Computed values

LiMg2HgF6 in R-3 by r2SCAN → magnetization M 0.00 μB per atom
V$_2$Fe$_4$ZnGe in P4/mmm, no. 123 by r2SCAN → magnetization M 0.00 μB per atom